Computed values

## the gas-phase dissociative electron attachment e⁻ + HfCpH2 → HfH2 + Cp⁻
CCSD(T)//ωB97X-D3(BJ) results
remark: not checked against measurements
thermochemical threshold energy at 0 K: 2.98 eV

## gas-phase EI fragmentation pathway Al(NCO)2 + e⁻ → [Al(NCO)]⁺ + NCO + 2e⁻
B2GP-PLYP-D3(BJ)//ωB97X-D3(BJ) results
remark: not checked against measurements
thermochemical threshold energy at 0 K: 12.38 eV

## the gas-phase dissociative electron attachment e⁻ + Sb(SiH3)2 → Sb(SiH3) + SiH3⁻
PBE0-D3(BJ)//ωB97X-D3(BJ) results
remark: not checked against measurements
thermochemical threshold energy at 0 K: 1.05 eV

## the gas-phase dissociative electron attachment e⁻ + ZnFCl → ZnCl⁻ + F
PBE0-D3(BJ)//ωB97X-D3(BJ) results
remark: not checked against measurements
thermochemical threshold energy at 0 K: 2.93 eV

## dissociative electron attachment to gas-phase TaClBr4 yielding TaClBr3⁻ + Br
r²SCAN-D4//ωB97X-D3(BJ) results
remark: not checked against measurements
thermochemical threshold energy at 0 K: 1.12 eV

## gas-phase reaction e + NbF5(CO) → NbF4(CO) + F⁺ + 2e
r²SCAN-D4//ωB97X-D3(BJ) results
remark: not checked against measurements
thermochemical threshold energy at 0 K: 22.84 eV

## the gas-phase ion-pair formation e⁻ + AlCl2(NMe3) → AlCl2⁻ + NMe3⁺ + e⁻
ωB97M-V//ωB97X-D3(BJ) results
remark: not checked against measurements
thermochemical threshold energy at 0 K: 6.66 eV

## the gas-phase ion-pair formation e⁻ + CoBr3 → CoBr2⁺ + Br⁻ + e⁻
ωB97M-V//ωB97X-D3(BJ) results
remark: not checked against measurements; a ground state's spin is unsure
thermochemical threshold energy at 0 K: 8.25 eV

## gas-phase dissociative electron attachment e⁻ + SnH3(NMe2) → SnH3⁻ + NMe2
B2GP-PLYP-D3(BJ)//ωB97X-D3(BJ) results
remark: not checked against measurements
thermochemical threshold energy at 0 K: 0.77 eV

## dissociative electron capture by gaseous CuCl(NH3) to give Cu(NH3) + Cl⁻
CCSD(T)//ωB97X-D3(BJ) results
remark: not checked against measurements
thermochemical threshold energy at 0 K: 1.56 eV

## the gas-phase ion-pair formation e⁻ + MoCl3(NCMe) → MoCl3⁻ + MeCN⁺ + e⁻, NCMe: acetonitrile
r²SCAN-D4//ωB97X-D3(BJ) results
remark: not checked against measurements
thermochemical threshold energy at 0 K: 10.22 eV

## gas-phase dissociative ionization e⁻ + CoCp(NH3) → Co(NH3) + Cp⁺ + 2 e⁻
B2GP-PLYP-D3(BJ)//ωB97X-D3(BJ) results
remark: not checked against measurements; a ground state's spin is unsure
thermochemical threshold energy at 0 K: 12.14 eV

## the gas-phase dissociative electron attachment e⁻ + 1-C4H8 → allyl + CH3⁻, parent molecule: 1-butene, allyl: allyl radical
B2GP-PLYP-D3(BJ)//ωB97X-D3(BJ) results
remark: not checked against measurements
thermochemical threshold energy at 0 K: 3.14 eV

## the gas-phase dissociative ionization e⁻ + GaH(PH3) → Ga(PH3)⁺ + H + 2 e⁻
ωB97M-V//ωB97X-D3(BJ) results
remark: not checked against measurements
thermochemical threshold energy at 0 K: 8.14 eV

## gas-phase ion-pair formation e⁻ + MoCp2F → MoCp2⁺ + F⁻ + e⁻
r²SCAN-D4//ωB97X-D3(BJ) results
remark: not checked against measurements
thermochemical threshold energy at 0 K: 7.17 eV

## SiH3O⁻ formation via the gas-phase ion-pair process Si(OSiH3) + e → SiH3O⁻ + Si⁺ + e
B2GP-PLYP-D3(BJ)//ωB97X-D3(BJ) results
remark: not checked against measurements
thermochemical threshold energy at 0 K: 10.06 eV

## gas-phase dissociative ionization e⁻ + dmap → (CH3)2NCH2C(O)CH3⁺ + H + 2 e⁻, parent molecule: 1-dimethylamino-2-propoxyl radical
B2GP-PLYP-D3(BJ)//ωB97X-D3(BJ) results
remark: not checked against measurements
thermochemical threshold energy at 0 K: 8.08 eV

## dissociative ionization of gaseous GeH2(OH) by electron impact to give GeH2 + OH⁺ + 2 e⁻
CCSD(T)//ωB97X-D3(BJ) results
remark: not checked against measurements
thermochemical threshold energy at 0 K: 16.08 eV

## gas-phase ion-pair dissociation e⁻ + SnCl3(O2CH) → SnCl2(O2CH)⁺ + Cl⁻ + e⁻
r²SCAN-D4//ωB97X-D3(BJ) results
remark: not checked against measurements
thermochemical threshold energy at 0 K: 7.89 eV

## gas-phase dissociative electron attachment e⁻ + tBuNH2 → (CH3)2CNH2 + CH3⁻, parent molecule: tert-butylamine
ωB97M-V//ωB97X-D3(BJ) results
remark: not checked against measurements
thermochemical threshold energy at 0 K: 3.39 eV

## gas-phase ion-pair dissociation e⁻ + SiOF → SiF⁺ + O⁻ + e⁻
CCSD(T)//ωB97X-D3(BJ) results
remark: not checked against measurements
thermochemical threshold energy at 0 K: 11.59 eV

## gas-phase reaction e + ZrClBr3 → ZrClBr2 + Br⁺ + 2e
PBE0-D3(BJ)//ωB97X-D3(BJ) results
remark: not checked against measurements
thermochemical threshold energy at 0 K: 15.95 eV

## the gas-phase dissociative electron attachment e⁻ + MoSF → MoF⁻ + S
ωB97M-V//ωB97X-D3(BJ) results
remark: not checked against measurements; a ground state's spin is unsure
thermochemical threshold energy at 0 K: 3.56 eV

## dissociative electron attachment to gas-phase (CH2SiH3)2 yielding CH2SiH3⁻ + CH2SiH3, parent molecule: 1,4-disilabutane
ωB97M-V//ωB97X-D3(BJ) results
remark: not checked against measurements
thermochemical threshold energy at 0 K: 2.52 eV

## gas-phase ion-pair formation e⁻ + InH2(SMe) → InH2⁺ + SMe⁻ + e⁻
ωB97M-V//ωB97X-D3(BJ) results
remark: not checked against measurements
thermochemical threshold energy at 0 K: 7.97 eV

## gas-phase reaction e + Ta(CF3)Cl4 → Ta(CF3)Cl3⁺ + Cl + 2e with rearrangement of the fragment ion
r²SCAN-D4//ωB97X-D3(BJ) results
remark: not checked against measurements
thermochemical threshold energy at 0 K: 10.54 eV

## gas-phase dissociative ionization e⁻ + SnCl2(NMe2) → SnCl2⁺ + NMe2 + 2 e⁻
r²SCAN-D4//ωB97X-D3(BJ) results
remark: not checked against measurements
thermochemical threshold energy at 0 K: 10.91 eV

## gas-phase dissociative electron attachment e⁻ + Zr(OiPr) → Zr + OiPr⁻
r²SCAN-D4//ωB97X-D3(BJ) results
remark: not checked against measurements; an atom's spin-orbit lowering may be too small
thermochemical threshold energy at 0 K: 3.13 eV

## dissociative ionization of gaseous Ir(CO)(NO) by electron impact to give Ir(CO) + NO⁺ + 2 e⁻
ωB97M-V//ωB97X-D3(BJ) results
remark: not checked against measurements; unsure, as CCSD(T) disagrees
thermochemical threshold energy at 0 K: 11.38 eV

## the gas-phase dissociative ionization e⁻ + CrBr → Cr + Br⁺ + 2 e⁻
CCSD(T)//ωB97X-D3(BJ) results
remark: not checked against measurements; includes a large, rough spin-orbit shift
thermochemical threshold energy at 0 K: 14.98 eV

## the gas-phase dissociative ionization e⁻ + SnHI2 → SnHI⁺ + I + 2 e⁻
CCSD(T)//ωB97X-D3(BJ) results
remark: not checked against measurements
thermochemical threshold energy at 0 K: 10.00 eV

## the gas-phase dissociative electron attachment e⁻ + Al(iBu)Cl2 → Al(iBu)Cl + Cl⁻
B2GP-PLYP-D3(BJ)//ωB97X-D3(BJ) results
remark: not checked against measurements
thermochemical threshold energy at 0 K: 1.53 eV